At the HSE level, a (100)-oriented surface of HfAuN (#139) (7.7 Å thick film) (remark: doubtful: this k-mesh is coarse for a metal) shows a vacuum work function of 3.72 eV.

According to GGA-PBEsol, a film, in (111) orientation, of Ti₆Al₂C (~14 Å thick, indexed on the ordered crystal's axes, outermost Al replaced by Ga) has a vacuum work function of 4.31 eV.

According to MS-B86bl, the (010) surface of YScIr (Pnma) (12.7 Å film) has a vacuum work function of 3.07 eV.

At the HSE level, a (111)-oriented surface of Mg₂Sc₆N (#225) (20.9 Å thick film) shows a vacuum work function of 4.02 eV.

According to HSE, a (311)-oriented surface of BaBi₃ (#221) (6.1 Å thick film) (remark: doubtful) has a vacuum work function of 3.42 eV.

According to r2SCAN+D3(BJ)-ATM, the (010) surface of Ag2AsS3 (Imm2) (5.7 Å film) has a vacuum work function of 5.48 eV.

According to r²SCAN, a (100)-oriented surface of Ba₂Ag₂CoO₂Se₂ (#139) (6.0 Å thick film) has a vacuum work function of 3.67 eV.

At the BEEF-vdW level, a (100)-oriented surface of PtNi₆Zn₂ (#12) (15.1 Å thick film) shows a vacuum work function of 4.58 eV.

According to HSE, a (001)-oriented surface of YHfSb (#129) (8.1 Å thick film) has a vacuum work function of 2.13 eV.

At the DFT-LDA level, a (101̄0)-oriented surface of Ca₂Pd₃Sb (#194) (4.8 Å thick film) shows a vacuum work function of 2.68 eV.

According to DFT-LDA, Fe replacing Pd (FePd) in a sheet of PdGeS₃ (1 in every 4 substituted) has a vacuum work function of 5.37 eV.

According to HISS+SOC, a film, in (100) orientation, of NbNiAs (~9 Å thick, outermost As replaced by Ge) has a vacuum work function of 4.89 eV.

At the HSE level, a (110)-oriented surface of Ag₇Cu (#123) (10.1 Å thick film) shows a vacuum work function of 4.08 eV.

At the r²SCAN level, a (001)-oriented surface of FeAl (iron monoaluminide) (#74) (4.1 Å thick film) (remark: doubtful) shows a vacuum work function of 4.35 eV.

According to HISS, a (110)-oriented surface of YScIrNi (#216) (9.2 Å thick film) has a vacuum work function of 3.44 eV.

At the r²SCAN level, a (112̄0)-oriented surface of CoPdNi₃ (#160) (7.6 Å thick film) shows a vacuum work function of 4.37 eV.